Computed values

We ran r²SCAN on near-interface Si_Hf in an a-HfO2/a-In3GaZn2O8 stack (2.5 Å into the amorphous HfO2 from interface 1, at a site bonded to 8 O) (remark: one site in one model; one charge is only metastable; the glass itself may hold the carrier; involves a charge at which the stack's own anions bond to each other; not converged with the cell's size; the same calculation in HSE06 missed its lab check) and found that its +4/+3 CTL referenced to the VBM of amorphous In3GaZn2O8 is -0.69 eV, its +4/+2 CTL referenced to the VBM of amorphous In3GaZn2O8 is -0.57 eV and its +3/+2 CTL referenced to the VBM of amorphous In3GaZn2O8 is -0.45 eV.

When interstitial W diffusion in Ni2Si (dinickel silicide) [No. 62] (axes b < a < c) is calculated with optB86b-vdW on r2SCAN geometries (remark: not checked against measurements; the whole cell distorts, so it may depend on the cell's size), the energy barrier for migration parallel to [010] is 1.83 eV, the migration energy for three-dimensional diffusion is 2.20 eV and the dissolution energy of W at the rate-limiting saddle point (reference: bulk tungsten) is 5.95 eV.

We ran HSE06 on r2SCAN+rVV10 geometries on La-substituted m-phase HfO2 (P21/c) with a La cation fraction of 6.25% and a compensating O-vacancy fraction of 1.56% (clamped to the polar phase's (001) plane at +3% biaxial strain, in its own lowest orientation, one quasi-random Hf30La2O63 cell) (remark: not checked against measurements) and found that its calculated band gap (counting any defect levels) is 5.13 eV.

When the reaction Ti(N(CH3)2)2Cl2* → Ti(N(CH3)2)Cl2* + N(CH3)2* on Si-terminated C54-TiSi2(111) precovered with 3.7 N(CH3)2 per nm² (1.36 nm² cell) is calculated with rev-vdW-DF2 (remark: the barrier may be too high, as the path starts above the reactants' lowest state; the layer rearranges into a higher form than its reference, and a lower one may exist), the titanium-nitrogen distance in the activated complex (bond being broken) is 3.02 angstrom, the imaginary frequency of the transition state (magnitude, rigid slab) is 136 cm^-1, the net Bader charge on the adsorbate in the activated complex is -0.69 e and the E_ZPE(TS) − E_ZPE(IS) is 0.09 eV.

When the reaction Ni(CH2CHCH2)Cp(g) + 7/2 AlH3(N(CH3)3)(g) → NiAl3(s) + 1/2 AlCp(g) + 1/2 CpH(g) + 7/2 N(CH3)3(g) + C2H4(g) + 7/2 H2(g) + CH4(g) is calculated with r2SCAN+rVV10//rev-vdW-DF2 (remark: this method missed its lab check, putting depositions too far uphill), the reaction energy (electronic) is -2.55 eV, the reaction free energy at 200 °C with each gas at 1 bar is -5.80 eV, the reaction free energy at 300 °C with each gas at 1 bar is -6.47 eV and the reaction free energy at 400 °C with each gas at 1 bar is -7.15 eV.

We ran r2SCAN+rVV10 on the reaction Ca* + 2 F* + 2 Zn(C2H5)2(g) → Ca vacancy + Ca(C2H5)2(g) + 2 ZnF(C2H5)(g) at a top Ca atom (originally bonded to 7 F) on CaF2 (111) surface (1.52 nm² cell) (remark: this method missed its lab check on which materials etch) and found that its energy of the overall reaction per atom removed is 9.71 eV.

When an O atom (bonded to 3 In and 1 Ga; 3.58 Å from the defect) at interstitial H (charge +1; as a hydroxyl; nearest metals Ga at 2.2 Å, Ga at 2.5 Å, In at 2.7 Å, In at 2.8 Å and Ga at 2.8 Å) in amorphous indium gallium oxide with an atomic In:Ga ratio of 2:1 is calculated with LAK on r2SCAN geometries (remark: such values missed their lab check; a learned potential made the glass), the NQCC C_Q for ¹⁷O is -3.57 MHz.

We ran r²SCAN on a C–O defect pair (C_As–O_As) in AlAs (aluminum arsenide) (charge 0, Cs symmetry, local vibrational mode: the 10th highest of 12 found about its light atoms, mostly of atoms other than the defect's C and O, in a phonon gap) (remark: further local modes may be missing) and found that its fraction of the mode's kinetic energy on a nearby As atom (smaller contribution of 2 such atoms) is 0.03.

When a surface Co atom (bonded to 7 Si, and to I of the adsorbate; 0.6 Å below the adsorbate-free surface's top heavy atom) beside reacted TiI4 (split into I3Ti (on Co and Si) and I (on Co and Si)) on CoSi2(111) without adsorbates, its outer trilayer consisting of one Co plane between two Si planes (coverage 0.91 per nm²) is calculated with RPBE ΔSCF on r2SCAN+rVV10 geometries (remark: its lab check passed, but had no case like this; other products may be lower), the Co 2p3/2 BE shift from the substrate signal is -0.20 eV.

We ran HSE06 (relaxed in HSE06) on H interstitial in amorphous In-Y-O (In:Y = 5:1) (remark: a learned potential made the glass; not checked against measurements; some of its traps are shallow in r2SCAN, and may ionise in a larger cell) and found that its standard deviation among sites of the energy of the hydroxyl form with two neighbouring trapped electrons minus that of the hydride form in the -1 charge state is 0.36 eV.

When diffusion of Sn along the (10-11)[1-210] symmetric tilt GB in hcp Ru is calculated with GGA-PBEsol (remark: the same calculation in r2SCAN missed its lab check), the Sn_Ru–V_Ru pair migration barrier along [1-210] is 2.29 eV and the Sn_Ru–V_Ru pair migration barrier along [10-1-2] is 3.05 eV.

When the reaction Al-O + H2 → Al-H + H-O of one molecule with one Al-O bond in amorphous Zr2Al2O7 (at one 1.86 Å bond picked for a low transition state, with the attacked Al bonded to 5 O, and the leaving O to 2 Al and 2 Zr at angles of 90°, 132° and 140° to the bond) is calculated with r2SCAN+rVV10 (remark: this method missed its lab check on reaction energies; a learned potential made the glass; other bonds change too; the search is unsure in glasses with a metal), the ΔG of reaction at 25 °C, 1 bar per gas is 1.34 eV, the ΔG of reaction at 400 °C, 1 bar per gas is 1.87 eV and the ΔG of reaction at 900 °C, 1 bar per gas is 2.59 eV.

When the Ru(0001)/Ti(0001) coincidence interface with a solute P atom (one solute atom per 1.01 nm², matched at 16:13 surface cells, rotated by 13.9°, Ti strained by 2.2% and 2.2%) is calculated with r²SCAN (remark: this method missed its lab check; an idealized interface, with no sites tried inside the Ti; a lower structure may exist; the conductor would break within itself first), the Rice-Wang change in work of separation per solute atom, solute on the Ti fracture surface (negative if embrittling) is -0.91 eV and the Δ(2γ_int), solute on the Ti fracture surface is -0.14 J/m^2.

We ran HSE on a N–Zn defect pair (N_O–Zn_Ga) in monoclinic gallium oxide (charge +3, spin 1/2, on the Ga site with 4 O at a mean 1.84 Å and the O site with 3 Ga at a mean 1.91 Å, about Cs symmetry, nucleus: O with 1 N at 1.36 Å and 2 Ga at 1.97 to 2.25 Å, 1.36 Å from the atom with the most spin, mean of 2 alike) and found that its isotropic hyperfine interaction with the oxygen-17 nucleus is -13.6 MHz, its A_dip(¹⁷O) (A∥ = A_iso + 2A_dip) is -22.4 MHz, its eQV_zz/h at the ¹⁷O nucleus is -11.7 MHz, its quadrupolar asymmetry parameter η_Q is 0.77, its net unpaired spin inside the atomic Voronoi polyhedron is 0.116 electrons and its s contribution to the site's PAW-sphere spin magnetisation is 0.002 electrons.

We ran GGA-PBEsol on diffusion of the Sc vacancy along the coincidence interface of Al3Sc(111) with N-terminated wurtzite AlN(000-1) (matched at 4:13 surface cells, rotated by 13.9°, AlN strained by 3.2% and 3.2%) (remark: the same calculation in r2SCAN missed its lab check; an idealized interface) and found that its migration activation energy E_a,m parallel to [10-1] is 2.67 eV, its migration activation energy E_a,m parallel to [-12-1] is 2.92 eV, its lowest-direction migration energy relative to bulk is -0.85 eV and its migration barrier in the easiest direction minus the bulk's, plus the segregation energy is -1.72 eV.

We ran RPBE on diffusion of the interstitial Al along the Σ5 (310)[001] symmetric tilt grain boundary in rock-salt TiN (remark: not checked against measurements) and found that its segregation energy relative to the same defect in bulk TiN (negative = favourable) is -6.16 eV.